Calculated properties

## amorphous InGaZnO_x (In/Ga/Zn molar ratio 3/2/1), O atom (bonded to 1 In, 1 Ga and 1 Zn; 1.77 Å from the defect) at interstitial H (charge +1; as a hydroxyl; nearest metals Ga at 2.5 Å, In at 2.7 Å, Zn at 2.8 Å, Ga at 3.1 Å and In at 3.1 Å)
DFT (r2SCAN) results
remark: such values missed their lab check; a learned potential made the glass; includes a lasting rearrangement of the glass
NQCC C_Q for ¹⁷O: 3.84 MHz
EFG asymmetry parameter η: 0.22

## amorphous InGaZnO_x (In/Ga/Zn molar ratio 2/3/1), O atom (bonded to 1 In and 2 Ga; to 2 In and 2 Ga without the defect; 2.20 Å from the defect) at interstitial H (charge -1; as a hydroxyl; nearest metals Ga at 2.3 Å, In at 2.7 Å, In at 2.8 Å, In at 3.1 Å and Ga at 3.2 Å)
HSE06 on r2SCAN geometries results
remark: such values missed their lab check; a learned potential made the glass; it may ionize in a larger cell; metals trap two of the electrons, and in HSE06 such forms are almost never as stable as charge +1; the sign means little, as η is near 1
NQCC C_Q for ¹⁷O: 3.70 MHz

## In2O3 in the amorphous state, O atom (bonded to 4 In; 2.87 Å from the defect) at interstitial H (charge +1; as a hydroxyl; nearest metals In at 2.5 Å, In at 2.6 Å, In at 2.7 Å, In at 2.8 Å and In at 2.9 Å)
DFT (r2SCAN) results
remark: such values missed their lab check; a learned potential made the glass
NQCC C_Q for ¹⁷O: -2.93 MHz
EFG asymmetry parameter η: 0.80

## amorphous InGaZnO_x (In/Ga/Zn molar ratio 1/3/6), O atom (bonded to 2 Ga and 1 Zn; 3.84 Å from the defect) at interstitial H (charge +1; as a hydroxyl; nearest metals Zn at 2.3 Å, Zn at 2.4 Å, Zn at 2.8 Å, Zn at 2.9 Å and In at 2.9 Å)
HSE06 on r2SCAN geometries results
remark: such values missed their lab check; a learned potential made the glass
NQCC C_Q for ¹⁷O: 5.24 MHz